Simulation summary

With PBEsol, we obtain for Be3CdMg3S7 (space group R3m) a V/N of 19.1 Å^3/atom. With PBEsol, we obtain for LaFe<sub>7</sub>O<sub>12</sub> (space group Im-3) a V/N of 9.2 Å^3/atom. Calculations on PbHgSe<sub>2</sub> (space group P-3m1) with PET-OMAD-S (machine-learned potential) yield a V/N of 25.7 Å^3/atom. With r2SCAN, we obtain for ZnAl<sub>4</sub>As<sub>4</sub>S (space group R3m) a V/N of 22.3 Å^3/atom.